r2SCAN run on Si (Fd-3m) with Ga on 0.781% of the Si sites (3.9×10²⁰ cm⁻³), periodic array of neutral dopants, at the undoped r2SCAN lattice, site symmetry -43m (remark: not checked against measurements) finished: mean NN distance dNN of Ga = 2.380 Å, Ga offset from the regular lattice position = 0.00 Å, average nearest-neighbor distance of the replaced atom in the undoped crystal = 2.357 Å
ωB97M-V//ωB97X-D3(BJ) run on the gas-phase dissociation GeH(CF3)⁺ → GeH + CF3⁺ (remark: not checked against measurements) finished: energy change on dissociation at 0 K = 2.22 eV
rev-vdW-DF2//r2SCAN+rVV10 run on Cl-covered Cu(111) at a coverage of 4.6 Cl atoms/nm², starting from the clean surface, removal of one surface atom as Cu(g), 0.66 nm² surface cell (remark: not checked against measurements; an upper bound) finished: lowest removal energy found among the sites, with any ligands supplied by the surface = 3.97 eV
HSE06 on r2SCAN geometries run on amorphous indium-gallium oxide (2:1 In:Ga), O atom (neighbours Ga at 1.93 Å (which has 5 O), In at 2.27 Å (5 O), In at 2.28 Å (7 O), In at 2.34 Å (6 O); H at 1.87 Å; 1.87 Å from the defect) at interstitial H (charge 0; as H on metal; nearest metals In at 2.1 Å, Ga at 2.7 Å, In at 2.8 Å, In at 3.2 Å and Ga at 3.2 Å) (remark: a learned potential made the glass; the structure isn't a minimum in HSE06; this form is never the stable one in HSE06) finished: integrated s spin density within the atom's PAW sphere = 0.013 electrons, on-site p spin magnetisation within the PAW radius = 0.212 electrons
rev-vdW-DF2 run on the reaction Ru(chd)(CO)2* → Ru(CO)2* + chd* on Ru(10-15), chd: 1,3-cyclohexadiene (remark: this method missed its lab check; the barrier may be far too high, as the path may not begin at the reactant's lowest pose) finished: activation energy from the adsorbed reactant = 0.89 eV
rev-vdW-DF2 run on Al(CH3CH(CH2)CH3)3I adsorbed on Al-terminated Al3Ti(110) finished: Bader charge on the adsorbate (net) = -0.85 e, work function change upon adsorption at one adsorbate per 1.87 nm² = 0.21 eV, highest harmonic vibrational frequency of the adsorbate = 3002 cm^-1
ωB97M-V//ωB97X-D3(BJ) run on the gas-phase dissociation YCl2⁺ → YCl⁺ + Cl (remark: not checked against measurements) finished: energy change on dissociation at 0 K = 4.90 eV
r2SCAN run on platinum silicide [Pnma, no. 62], free-standing (010) nanofilm (thickness 0.9 nm), thickness of 5 atomic planes (remark: not checked against measurements) finished: formation energy per atom relative to the parent bulk crystal at 0 K = 0.326 eV per atom, excess energy per unit nominal surface area at 0 K = 1.56 J m⁻²